Calculated properties

Cl-terminated α-cristobalite SiO2(101) (4.9 Cl/nm²), aniline adsorbed, A = 1.63 nm², P = 10 Pa
functional: transition-state theory on r²SCAN+rVV10
remark: not checked against measurements
log10 of the equilibrium fractional coverage by the intact molecule, ignoring reactions (250 °C): -8.9

H2O2 on bare, buckled-dimer Si0.5Ge0.5(100) with p(2×2) periodicity, non-dissociative adsorption, θ = 0.82 nm⁻²
functional: r²SCAN+rVV10
remark: one random arrangement of the alloy; at best metastable, as a reacted form is lower in r2SCAN+rVV10
deformation energy of the surface: 0.15 eV
deformation energy of the adsorbate: 0.07 eV
interaction energy of the deformed adsorbate and surface: -1.21 eV
nonlocal dispersion term of the adsorption energy: -0.14 eV
zero-point energy change on adsorption: 0.04 eV
highest harmonic wavenumber of the adsorbate: 3270 cm-1

gas-phase ion-pair formation e⁻ + Si(OMe)3(OiPr) → Si(OMe)2(OiPr)⁺ + OCH3⁻ + e⁻
functional: B2GP-PLYP-D3(BJ)//ωB97X-D3(BJ)
remark: not checked against measurements
thermochemical threshold energy at 0 K: 9.63 eV

an SnS-type monolayer of GeS, at -2% biaxial strain, relaxed from a polar start
functional: PBEsol
remark: not checked against measurements
2D stress along the armchair axis (positive if tensile): -1.26 N/m
2D stress along the zigzag axis (positive if tensile): -1.89 N/m

FeSi-type ruthenium monosilicide (P2_13), O interstitial (O_i)
functional: DD-RSH-CAM
distance from the O atom to its nearest neighbour, Si (charge 0): 1.71 Å

niobium, diffusion of Nb-site Pt via Nb vacancies, path: the lowest for long-range travel
functional: r2SCAN
remark: an unconfirmed saddle; the same calculation in PBEsol missed its lab check
migration volume (positive if pressure raises the barrier): 0.7 Å³
slope of the migration barrier with tensile biaxial strain in the (110) plane (minimum over orientations): -66 meV/%
slope of the migration barrier with tensile biaxial strain in the (110) plane (maximum over orientations): 59 meV/%
slope of the migration barrier with tensile strain under uniaxial stress along [100]: -2 meV/%

reaction RhCl(PF3)2* + B* → Rh(PF3)2* + BCl* on the Rh(211) surface
functional: harmonic transition-state theory on RPBE//rev-vdW-DF2
remark: the barrier may be far too high, as the path may not begin at the reactant's lowest pose; the path may not begin at the reactant's pose
log10 of the backward rate constant in s⁻¹ (300 °C, per site at unit coverages): -2.1

single H2O inserted as an intact molecule or an OH pair into a low-density (5.24 g/cm³) a-InGaZnO4 model
functional: HSE06
remark: a learned potential made the glass; not checked against measurements, and a related check on crystals missed
standard deviation over sites beside voids of the energy as two hydroxyls less that as the whole molecule: 0.19 eV

amorphous In-Ga-Zn oxide (In:Ga:Zn = 10:1:1), O atom (neighbours In at 2.11 Å (which has 6 O), In at 2.12 Å (6 O), In at 2.14 Å (5 O), In at 2.32 Å (6 O); 3.54 Å from the defect) at an O vacancy (charge +2; the missing O was bonded to 3 In; nearest metals In at 1.9 Å, In at 2.2 Å, In at 2.6 Å, In at 3.5 Å and In at 3.7 Å), 1 eV broadening, energy scale calibrated to ZnO's measured peak
functional: r²SCAN with half a core hole
remark: such values missed their lab check; a learned potential made the glass; the structure isn't a minimum in HSE06; includes a lasting rearrangement of the glass
onset of the O K-edge absorption (where the cross-section reaches 0.25 Mb): 531.60 eV
centroid of the O K-edge absorption (over 528 to 548 eV): 538.58 eV
peak energy of the O K-edge absorption (1st of 2 peaks): 533.7 eV
peak energy of the O K-edge absorption (2nd of 2 peaks): 539.0 eV

a-InZnO (In:Zn = 1:3), In atom (neighbours O at 2.09, 2.09, 2.18, 2.20 and 2.22 Å; nearest metal Zn at 2.96 Å; 4.6 Å from the defect) at interstitial H (charge 0; as H on metal; nearest metals Zn at 1.6 Å, Zn at 1.7 Å, Zn at 2.8 Å, In at 2.9 Å and Zn at 3.4 Å)
functional: r2SCAN
remark: a learned potential made the glass; the structure isn't a minimum in HSE06; this form is never the stable one in HSE06
net s spin on the atom (in its PAW sphere): -0.001 electrons
net p spin on the atom (in its PAW sphere): -0.001 electrons
net d spin on the atom (in its PAW sphere): 0.000 electrons

the reaction MoOBr4* → MoOBr3* + Br* on Mo(111)
functional: rev-vdW-DF2
remark: this method missed its lab check; no saddle, as the path falls straight to the products; a reactant or product has no intact minimum; further bonds break past the saddle
energy of the proposed path's top relative to the gas-phase reactant: -7.50 eV

fully passivated Si(100)-2×1 with one OH on each dimer atom along one side of the row and one H on each along the other, band of the Si-O stretch of OH bonded to Hf and Si (one mode per cell) at the reacting site after the step O-H* + HfCl4 → O-HfCl3* + HCl, in-plane cell area of 1.2 nm²
functional: r²SCAN+rVV10
remark: the product may have lower forms
harmonic wavenumber: 721 cm-1
harmonic wavenumber with D in place of H: 709 cm-1

reaction H2* + Cl* → HCl* + H* on Al/Ni-terminated NiAl(110) precovered with 8.5 Cl per nm², in-plane cell area 0.94 nm²
functional: harmonic transition-state theory on rev-vdW-DF2
remark: this method missed its lab check on clean surfaces' barriers; the barrier may be too high, as the path starts above the reactants' lowest state; the layer rearranges into a higher form than its reference, and a lower one may exist
log10 of the forward rate constant in s⁻¹ (200 °C, per site at unit coverages): -2.7
log10 of the forward rate constant in s⁻¹ (300 °C, per site at unit coverages): -0.6
log10 of the forward rate constant in s⁻¹ (400 °C, per site at unit coverages): 0.8
log10 of the backward rate constant in s⁻¹ (300 °C, per site at unit coverages): 3.8

butanal adsorbed on diamond(100)-(2×1), with one H on each dimer atom, non-dissociative adsorption, θ = 0.99 nm⁻²
functional: ωB97M-V//r²SCAN+rVV10
remark: not checked against measurements
adsorption energy (negative if bound): -0.48 eV

Ru(0001), with a quarter layer of O in hcp hollows (2×2), C atom (bonded to H, 2 C and Ru; one of 5 alike) of intact adsorbed RuCpEt(CO)2, coverage 0.99 per nm²
functional: PBEsol ΔSCF on r²SCAN+rVV10 geometries
remark: not checked against measurements; at best metastable, as a reacted form is lower
core-level C 1s binding-energy shift (relative to C bonded to H, 2 C and Ru in gaseous RuCpEt(CO)2, after adding the adsorbate-free surface's work function): -0.66 eV

amorphous multicomponent oxide with In, Ga and Zn cations in a mole ratio of 4:2:3, O atom (bonded to 3 In at 2.10 to 2.13 Å), no defects, quench #1
functional: r2SCAN
remark: such values missed their lab check; a learned potential made the glass
quadrupole coupling C_Q of ¹⁷O: 4.34 MHz
field-gradient asymmetry η: 0.11

clean Ge(001)-(2×1), reaction PH3(g) → PH2* + H* (dissociative adsorption; PH2 goes to the Ge atom and H to the P atom) at the two atoms of one dimer (bare Ge and bare P), A = 2.56 nm² per surface cell
functional: transition-state theory on r²SCAN+rVV10
remark: this method missed its lab check on barriers; the adsorbed state is at another site
log10 of the rate constant of crossing the barrier in s⁻¹ (from the adsorbed state, 300 °C): 4.2
log10 of the rate constant of crossing the barrier in s⁻¹ (from the adsorbed state, 400 °C): 5.4
log10 of the rate constant of crossing the barrier in s⁻¹ (from the adsorbed state, 500 °C): 6.3

CH3CH2CHCH2/PtSi(011), Si-terminated, axes b < a < c
functional: detailed balance with unit sticking on r²SCAN+rVV10//rev-vdW-DF2
remark: the same calculation in rev-vdW-DF2 missed its lab check on binding energies
log10 of the desorption rate constant in s⁻¹ (200 °C): -4.2
log10 of the desorption rate constant in s⁻¹ (300 °C): -0.3
log10 of the desorption rate constant in s⁻¹ (400 °C): 2.4

free-standing Hf0.5Zr0.5O2 slab (parent phase: monoclinic P21/c, orientation: (001), cation layers: 6), Hf planes alternating with Zr planes, NH3 coverage: 2 per 27 Å² cell on each face
functional: one-shot HSE06 on r²SCAN+rVV10 orbitals and geometries
remark: not checked against measurements; sensitive to the arrangement of H
change in ionisation energy from the bare film (from the bulk band edge, mean of both faces): -3.07 eV

α-AlF3(01-12) with one added AlF3 unit, reaction Al* + 3 F* + 2 CH4(g) → AlF(CH3)2(g) + 2 HF(g) at the added Al atom (originally bonded to 5 F), 1.92 nm² cell
functional: HSE06-D3(BJ)//r²SCAN+rVV10
remark: r2SCAN+rVV10 missed its lab check on which materials etch
overall reaction energy per atom removed: 6.73 eV

SiH(a) → H(a) + Si(a) on the NbSi2(10-12) surface terminated by Si
functional: harmonic transition-state theory on rev-vdW-DF2
remark: this method missed its lab check on barriers
log10 of the forward rate constant in s⁻¹ (200 °C): 6.1
log10 of the forward rate constant in s⁻¹ (300 °C): 7.4
log10 of the forward rate constant in s⁻¹ (400 °C): 8.3
log10 of the backward rate constant in s⁻¹ (300 °C, per site at unit coverages): 7.6

hydroxyl-terminated monoclinic HfO2(-111) with 2.3 terminal and 2.3 bridged OH per nm², band of the torsion of OH bonded to Hf (mixed with the motion of the slab's own bonds; one mode per cell) at the reacting site before the step O-H* + WF6 → O-WF5* + HF, in-plane cell area of 1.3 nm²
functional: r²SCAN+rVV10
remark: such values missed their lab check in r2SCAN+rVV10; less sure, as it couples to atoms that were held
harmonic wavenumber: 552 cm-1

borophosphosilicate glass (BPSG) with 3 B and 2 P atoms per 14 Si atoms (Si28B6P4O75 cell), reaction Si-O + NH3 → Si-NH2 + H-O of one molecule with one Si-O bond, one bond chosen as representative, 1.61 Å long, coordination 4 O at the attacked Si and 2 Si at the leaving O, angle at that O 150°
functional: transition-state theory on r²SCAN+rVV10
remark: not checked against measurements; the glass is a bond-switching model; other bonds change too; no tunnelling or back reaction
log10 of the rate per bond in s⁻¹ (in equilibrium with the gas at 1 bar, 400 °C): -9.2
log10 of the rate per bond in s⁻¹ (in equilibrium with the gas at 1 bar, 900 °C): -3.2

O vacancy near the interface of amorphous Al2O3 on bixbyite In2O3(001), at a depth of 1.9 Å in amorphous Al2O3 from interface 1, 3-fold coordinated by Al
functional: HSE06
remark: one site in one model
net spin moment (charge state +2): 0.00 μB
shortest distance across the vacancy, Al-Al (charge state +2): 3.90 Å